CdPt₂YCa (space group C2, No. 5) was studied in r2SCAN+SOC, where its electronic DOS in a window of about ±0.4 eV centered on the Fermi energy equals 0.436 states/eV per atom. Within DFT-PBEsol, Mn₆MgSe₅Te₂ (space group R3m, No. 160) (using the MgZn₆Se₅Te₂ cell parameters) is found to have an electronic DOS in a window of about ±0.4 eV centered on the Fermi energy of 0.548 states/eV per atom, a spin polarization ratio near the Fermi energy of -37.17 % and a highest spin magnetic moment among all atomic sites of 4.221 μ_B.